r²SCAN ΔSCF on r²SCAN+rVV10 geometries run on Mo(110) with half a monolayer of O adsorbed at three-fold hollows in a (2×1) pattern, surface Mo atom (bonded to O and 10 Mo, and to F of the adsorbate; 1.1 Å below the adsorbate-free surface's top heavy atom) beside intact adsorbed HF, coverage 0.89 per nm² (remark: its lab check passed, but had no case like this; at best metastable, as a reacted form is lower) finished: BE(Mo 3d5/2) relative to the Fermi edge with single-line experimental calibration = 228.07 eV, Mo 3d5/2 chemical shift referenced to the substrate's own Mo 3d5/2 line = 0.18 eV, initial-state component of the Mo 3d5/2 binding energy shift with respect to the substrate line = 0.33 eV, Mo 3d5/2 XPS shift due to final-state effects, measured from the substrate's own peak = -0.15 eV
PBEsol ΔSCF on r²SCAN+rVV10 geometries run on clean (100) facet of the cubic polymorph of TaN (distorted structure), Mo atom (in F6Mo; bonded to 6 F, and to N and Ta of the surface) of reacted MoF6 (split into F5Mo (on N and Ta) and F (on Ta)), coverage 0.65 per nm² (remark: its lab check passed, but had no case like this; the thin slab distorts; the surface is metastable, as it has a lower form; the slab is probably too thin, so it may be 0.4 eV off; its calibration, in a metal, may not carry over; other products may be lower; less sure for a transition metal in a compound) finished: BE(Mo 3d5/2) relative to the Fermi edge with single-line experimental calibration = 229.66 eV
PBEsol ΔSCF on r²SCAN+rVV10 geometries run on amorphous SiO2 with 2.1 OSiMe3 and 2.1 OH per nm², Mo atom (in F5Mo; bonded to 5 F, and to C of the surface) of reacted MoF6 (split into CH3F5Mo (with CH3 from the slab, with no bond to the surface) and F (on Si)), coverage 0.69 per nm² (remark: its lab check passed, but had no case like this; one small patch, and a learned potential made the glass; the surface is metastable, as it has a lower form; its calibration, in a metal, may not carry over; other products may be lower; less sure, as electrons probably drifted into a level that the hole pulls down; functionals disagree widely; less sure for a transition metal in a compound) finished: BE(Mo 3d5/2) relative to E_vac of the surface prior to adsorption (single-line experimental calibration) = 238.91 eV
RPBE ΔSCF on r²SCAN+rVV10 geometries run on gaseous tetrakis(dimethylamido)molybdenum (Mo(NMe2)4), Mo atom (bonded to 4 N), isolated molecule (remark: its lab check passed, but lacked some of these elements; its calibration, in a metal, may not carry over; less sure for a transition metal in a compound) finished: Mo 3d5/2 XPS binding energy on the vacuum scale with single-line experimental calibration = 233.32 eV
RPBE ΔSCF on r²SCAN+rVV10 geometries run on clean TiN(100), Mo atom (bonded to 2 O and 2 Cl, and to N of the surface) of intact adsorbed MoO2Cl2, coverage 0.86 per nm² (remark: its lab check passed, but had no case like this; its calibration, in a metal, may not carry over; less sure for a transition metal in a compound) finished: BE(Mo 3d5/2) relative to the Fermi edge with single-line experimental calibration = 229.10 eV
r²SCAN ΔSCF on r²SCAN+rVV10 geometries run on bare Al(111) surface, Mo atom (in Cl3MoO; bonded to O and 3 Cl, and to 3 Al of the surface) of the adsorbed product of the step MoOCl4 → MoOCl3* + Cl*, coverage 0.91 per nm² (remark: its lab check passed, but had no case like this; its calibration, in a metal, may not carry over; the product may have lower forms; less sure for a transition metal in a compound) finished: BE(Mo 3d5/2) relative to the Fermi edge with single-line experimental calibration = 228.78 eV
r²SCAN ΔSCF on r²SCAN+rVV10 geometries run on bare CoSi2(111), ending in a Si-Co-Si trilayer, Mo atom (in Cl3Mo; bonded to 3 Cl, and to 4 Si and 3 Co of the surface) of reacted MoCl5 (split into Cl3Mo (on Co and Si), Cl (on Co and Si) and Cl (on Si)), coverage 0.91 per nm² (remark: its lab check passed, but had no case like this; its calibration, in a metal, may not carry over; other products may be lower; less sure for a transition metal in a compound) finished: BE(Mo 3d5/2) relative to the Fermi edge with single-line experimental calibration = 227.53 eV
r²SCAN ΔSCF on r²SCAN+rVV10 geometries run on hydroxylated rutile SnO2(110), with 4.7 terminal OH and 4.7 bridging OH per nm², Mo atom (in ClMoO2; bonded to 2 O and Cl, and to O of the surface) of the adsorbed product of the step O-H* + MoO2Cl2 → O-MoO2Cl* + HCl, coverage 0.78 per nm² (remark: its lab check passed, but had no case like this; its calibration, in a metal, may not carry over; the product may have lower forms; less sure, as electrons probably drifted into a level that the hole pulls down; functionals disagree widely; less sure for a transition metal in a compound) finished: BE(Mo 3d5/2) relative to E_vac of the surface prior to adsorption (single-line experimental calibration) = 237.56 eV
r²SCAN ΔSCF on r²SCAN+rVV10 geometries run on OH/H-terminated Ge(100)-(2×1) (one of each per dimer, all OH on the same side of the dimer row), Mo atom (in ClMoO2; bonded to 2 O and Cl, and to 2 O of the surface) of the adsorbed product of the step O-H* + MoO2Cl2 → O-MoO2Cl* + HCl, coverage 0.78 per nm² (remark: its lab check passed, but had no case like this; its calibration, in a metal, may not carry over; the product may have lower forms; less sure, as electrons probably drifted into a level that the hole pulls down; functionals disagree widely; less sure for a transition metal in a compound) finished: BE(Mo 3d5/2) relative to E_vac of the surface prior to adsorption (single-line experimental calibration) = 236.58 eV
RPBE ΔSCF on r²SCAN+rVV10 geometries run on bare Co(0001), Mo atom (in Cl3Mo; bonded to 3 Cl, and to 2 Co of the surface) of the adsorbed product of the step MoCl4* → MoCl3* + Cl* (earlier: MoCl5 dissociates at its bond to Cl), coverage 1.19 per nm² (remark: its lab check passed, but had no case like this; its calibration, in a metal, may not carry over; the product may have lower forms; about the mean of a spin-split line; less sure for a transition metal in a compound) finished: BE(Mo 3d5/2) relative to the Fermi edge with single-line experimental calibration = 228.38 eV
HSE06 ΔSCF on r²SCAN+rVV10 geometries run on bare α-Al2O3(0001), Mo atom (in Cl4Mo; bonded to 4 Cl, and to 3 O of the surface) of the adsorbed product of the step MoCl5 → MoCl4* + Cl*, coverage 0.73 per nm² (remark: its lab check passed, but had no case like this; its calibration, in a metal, may not carry over; the product may have lower forms; less sure, as electrons probably drifted into a level that the hole pulls down; about the mean of a spin-split line; functionals disagree widely; less sure for a transition metal in a compound) finished: BE(Mo 3d5/2) relative to E_vac of the surface prior to adsorption (single-line experimental calibration) = 237.64 eV